First-principles data

Formula & Symmetry & Case & Method & Remark & Result \\
\hline
HfZn3Ga3 & R-3m & - & PBEsol & - & bulk modulus 89 GPa \\
C8O4Te2 & Pnnm & +2% biaxial strain in the (001) plane & HSE06+D3 & without LO-TO splitting & top zone-centre optical mode 1900 cm-1 \\